As2In7N3Sb2 (space group P1), external pressure of 2 GPa by r2SCAN -> lattice parameter a 6.917 angstrom, b lattice parameter 6.928 angstrom, c 6.955 angstrom, mass per unit volume 6.465 g/cm^3, mean NN distance 2.355 angstrom, min. In–1NN distance 2.188 angstrom